[rMS-RPBEl] TaVFe4 (space group F-43m), Ru substituting for Fe, 1 in 16 (remark: doubtful): DOS near EF (about ±0.4 eV) = 0.991 states/eV per atom, spin polarisation near the Fermi level = -14.18 %, net spin magnetisation per cell = 17.55 μ_B, largest atomic spin magnetic moment = 1.736 μ_B
[r2SCAN meta-GGA] Mn2CuGe (space group P4/mmm): DOS near EF (about ±0.4 eV) = 0.651 states/eV per atom, spin polarisation near the Fermi level = -32.71 %, largest atomic spin magnetic moment = 3.341 μ_B
[mBEEF] NiTi₂B₂ (space group P4/mbm), copper on the nickel site, 1 of 8 replaced: DOS near EF (about ±0.4 eV) = 0.571 states/eV per atom
[MVS] Zr₄YO₉ (space group P1): DOS near EF (about ±0.4 eV) = 0.299 states/eV per atom
[r2SCAN meta-GGA] Au2Al (space group Cmc21): DOS near EF (about ±0.4 eV) = 0.278 states/eV per atom
[HSE12s] Tl₂Pd₃S₂ (space group R3̄m), neutral sulfur-on-thallium antisite (6-fold site), periodic cell with 28 atoms: DOS near EF (about ±0.4 eV) = 0.361 states/eV per atom
[HSE06 hybrid DFT] GaSrSi (space group P6̄m2): DOS near EF (about ±0.4 eV) = 0.300 states/eV per atom
[HSE06 hybrid DFT] CuSr (space group P6₃/mmc), palladium on the copper site (site 2 of 2), 1 of 16 replaced: DOS near EF (about ±0.4 eV) = 0.474 states/eV per atom
[mBEEF] Ge₂Si₂C (space group Cm), neutral germanium monovacancy (next to 1 C), periodic cell with 50 atoms: DOS near EF (about ±0.4 eV) = 0.143 states/eV per atom
[DFT (PBEsol)] PtRh₂Y₅ (space group Fmmm), neutral rhodium monovacancy, periodic cell with 32 atoms: DOS near EF (about ±0.4 eV) = 0.926 states/eV per atom
[DFT (PBEsol)] Al₄Ag₄CaSr (space group Imma): DOS near EF (about ±0.4 eV) = 0.503 states/eV per atom, formation energy referenced to the P4/nmm phases of SrAg₂Al₂ and CaAg₂Al₂ = 0.658 meV/atom
[r²SCAN+rVV10] CrAg₂O₂ (space group P3̄m1), neutral oxygen monovacancy, periodic cell with 35 atoms: DOS near EF (about ±0.4 eV) = 0.299 states/eV per atom, spin polarisation near the Fermi level = 77.95 %, net spin magnetisation per cell = 20.92 μ_B, largest atomic spin magnetic moment = 2.545 μ_B